We ran DFT-r2SCAN on lanthanum-site tungsten (WLa) (site 1 of 2) in bixbyite La₂O₃ (1 in 16) and found that its net μ_spin per cell is 3 μB.
When indium-site lithium (LiIn) in indium nitride (InN) (F-43m) (1 in 27) is calculated with DFT (LDA) (remark: doubtful: it includes the strain energy of another functional's geometry), the energy of substitution is 2.63 eV.